compound & case & functional & substitutional energy [eV] \\
\hline
HfZrTaS$_{6}$ & arsenic replacing sulfur (next to 1 Hf and 2 Zr) in a sheet, site fraction 1/18 & r²SCAN & 2.05 \\